Within r2SCANh, potassium niobium oxide in P4mm is found to have a calculated band gap of 2.80 eV.
NiRh3Co4 in P4mm (-2.25% uniaxial strain along [110], other dimensions held) was studied in GAM, where its density of states within about 0.2 eV of the Fermi level equals 1.229 states/eV per atom, its spin polarisation near the Fermi level equals -38.90 % and its largest spin moment on one atom equals 1.893 μB.
Within GGA-PBEsol, Mg2Zn3Te2O3 in P1 is found to have a volume of 17.1 Å³ per atom.
Within GGA-PBEsol, La3Cd2Sn4 in C2/m is found to have a bulk modulus of 56 GPa.
Experiment gives Kr (solid, Fm-3m) an electron mass of 0.5 m_e (from Wannier series of methyl iodide impurity, impurity absorption spectra). Within DFT-LDA, Kr in Im-3m is found to have a mean electron mass of 0.40 electron masses.
ordered Al0.75Ga0.25 in Pm-3m was studied in AM05, where its volume equals 16.2 Å³ per atom.
Within PET-OMat-S (machine-learned potential), ordered SrZnSi0.5Ge0.5 in P-6m2 is found to have a shear modulus (Hill average) of 35.11 GPa, a Young's modulus (Hill average) of 83.71 GPa, an elastic constant C11 of 111.8 GPa, an elastic constant C12 of 20.08 GPa, an elastic constant C13 of 22.76 GPa and an elastic constant C33 of 64.49 GPa.
ordered Hg0.2Zn0.8S0.8Te0.2 in Imm2 was studied in HSE, where its volume equals 22.6 Å³ per atom.
Within r²SCAN, ScTaCoSi2 in C2/m (at 2 GPa) is found to have a lattice constant a of 9.468 Å, a lattice constant b of 3.862 Å, a lattice constant c of 9.070 Å, a density of 7.790 g/cm³, a mean distance to the nearest neighbour of 2.394 Å and a shortest distance from Co to its first shell of neighbours of 2.210 Å.
AgTlGeF6 in F-43m was studied in GGA-PBEsol, where its density equals 5.487 g/cm³, its mean distance to the nearest neighbour equals 2.018 Å, its lattice constant a equals 8.452 Å and its mean distance from the Ag site to its 6 nearest neighbours equals 2.403 Å.
Sc4AgGa2In in R-3m (at 8 GPa) was studied in v2-sregTM, where its density of states within about 0.2 eV of the Fermi level equals 0.793 states/eV per atom.
Within GGA-PBEsol, Nb8Re in I4/mmm (at 16 GPa) is found to have a calculated band gap of 0.00 eV.
Within GGA-PBEsol, ordered Mo0.5W0.5Pt2 in C2/m (-1.6% biaxial strain in the (100) plane) is found to have a volume of 14.6 Å³ per atom.
Within HSE, Ba2FePbO6 in Fm-3m (at 12 GPa) (remark: not the ground state) is found to have a net moment of 0.40 μB per atom.
RhIn3 in P42/mnm (+0.75% biaxial strain in the (110) plane) was studied in GGA-PBEsol, where its density of states within about 0.4 eV of the Fermi level equals 0.331 states/eV per atom, its energy relative to the unstrained cell equals 1.218 meV/atom and its mean in-plane stress, positive in tension equals 1.208 GPa.
ordered In1.5Al0.5NP in Pmm2 was studied in r²SCAN, where its lattice constant a equals 3.692 Å, its lattice constant b equals 7.654 Å, its lattice constant c equals 5.292 Å, its density equals 5.124 g/cm³ and its mean distance to the nearest neighbour equals 2.193 Å.
Ba3MgTa2O9 in P-3m1 was studied in HSE, where its mean electron mass equals 0.68 electron masses.
CaSnS2 in Fd-3m was studied in DFT-LDA, where its mean electron mass equals 0.31 electron masses.
Ga2Se2Te in I41md (+1.5% biaxial strain in the (001) plane, other dimensions held) was studied in DFT-LDA, where its mean electron mass equals 0.35 electron masses.
Within HSE, WRe4Al in F-43m is found to have a volume of 15.6 Å³ per atom.
Within SevenNet-l3i5 (machine-learned potential), Cd3In in Pm-3m (+0.8% biaxial strain in the (001) plane) is found to have a lowest optical phonon at the zone centre (negative if imaginary) of 15.37 cm⁻¹.
Within vdW-DF2, Ti2NbHfSi4 in Pmmm is found to have an energy of formation of -0.17 eV per atom.
Within MACE-MPA-0 (machine-learned potential), Ti3Ru3Si2Ge in P-6 (remark: doubtful: it relaxed to a cell whose proportions differ from the given one's by over 8%) is found to have a lowest optical phonon at the zone centre (negative if imaginary) of 96.21 cm⁻¹.
Ca3Ag2In in P4/mmm was studied in PET-OMat-S (machine-learned potential), where its energy of formation equals -0.38 eV per atom.
Within HSE12s, TaCoNi2 in P4/mmm is found to have a density of states within about 0.2 eV of the Fermi level of 0.145 states/eV per atom, a shear modulus (Hill average) of 124.0 GPa, a Young's modulus (Hill average) of 320.9 GPa, an elastic constant C11 of 382.1 GPa, an elastic constant C12 of 216.5 GPa and an elastic constant C13 of 180.8 GPa.
Within r²SCAN, Cs2NiRhS4 in P2/c (-2% uniaxial strain along [010]) is found to have a net moment of 0.12 μB per atom.
Within MACE-MPA-0 (machine-learned potential), RhCo2 in Fd-3m is found to have an energy of formation of 0.06 eV per atom.
fluorite-type neptunium dihydride (+0.8% biaxial strain in the (001) plane) was studied in MACE-MPA-0 (machine-learned potential) (remark: not the ground state), where its energy relative to the unstrained cell equals 0.210 meV/atom and its mean in-plane stress, positive in tension equals 0.353 GPa.
Within GW (G₀W₀@r2SCAN), Li9BiSb2 in Immm (+1.5% biaxial strain in the (001) plane, other dimensions held) (remark: doubtful: the k-mesh, or the interpolation on it, may be too coarse) is found to have a calculated band gap of 1.03 eV.
CH6N4O4 in P21/c (at 6 GPa) was studied in PBEsol+D3, where its mean electron mass equals 2.98 electron masses.
Ag2CdSiSe3Te in Cm (at 1 GPa) was studied in MACE-MPA-0 (machine-learned potential), where its volume equals 27.4 Å³ per atom.
In experiments on Co3Si (phase not stated), the band gap is 0 eV (metallic, no gap). Co3Si in Cmcm was studied in SOGGA11, where its calculated band gap equals 0.00 eV.